Simulation summary

Calculations on the (10-1) surface of Hg2(S2)(SO4) (P21/m) with r2SCAN+rVV10 (remark: the crystal distorts in a learned potential) yield a semilocal ionization energy of 7.12 eV and an electron affinity at the semilocal level of 4.88 eV.